Computed values

Crystal; Case; Theory; Remark; VBM depth below vacuum [eV]
WSSe; ultrathin sheet; HSE06 hybrid DFT; doubtful: the step to a band edge, which was taken from another method's bands, may not hold here; 5.49